DFT results

- jeppeite (K₂Ti₆O₁₃), (010) surface: r2SCAN meta-GGA surface energy 0.83 J/m2
- Cd₂InBi₅ (space group Cm, No. 8): r²SCAN+rVV10 calculated band gap 0.00 eV
- Pd6GaAl (space group P4/mmm): r2SCAN meta-GGA density 10.45 g/cm³, energy above competing phases 55 meV/atom, cohesive energy 4.40 eV/atom, states at Fermi level 0.78 per eV per atom
- Rb2GeSe3 (space group C2/m): HSE06 hybrid DFT calculated band gap 2.53 eV